Within transition-state theory on rev-vdW-DF2//r2SCAN+rVV10, the reaction [C6H6N]* + Si2Cl6 → Cl* + [C6H6N]Si(SiCl3)Cl2 at a full inhibitor layer of aniline (bound by aniline → C6H6N* + ½ H2; 5.4 per nm²), less one molecule per cell, on bare copper(111) (1.48 nm² cell, gas at 10 Pa) (remark: not checked against measurements; a higher saddle may lie on the way; a lower path may exist; from a constrained structure, not a true saddle; the separated products may be too high; the top may be a constrained point on the way into the layer; with estimated vibrations) is found to have a log10 of the net rate per site in s⁻¹, ignoring competing reactions (250 °C) of -23.9, a log10 of the net rate per site in s⁻¹, ignoring competing reactions (400 °C) of -18.6 and a log10 of the net rate per site in s⁻¹, ignoring competing reactions (550 °C) of -15.2. Tricarbonyl(trimethylenemethane)ruthenium adsorbed on Si(100)-(2×1), with one NH2 and one H on each dimer, and every NH2 on the same side of the row (1.18 nm² cell) was studied in r2SCAN+rVV10 (remark: not checked against measurements), where its molecular adsorption energy (negative if bound) equals -0.50 eV.